Calculated properties

| formula | space group | case | functional | ΔE_sub [eV] |
|---|---|---|---|---|
| niobium disilicide | P3_112 | W-on-Nb substitution, 1 out of 9 | PET-OMat-S (machine-learned potential) | 0.8 |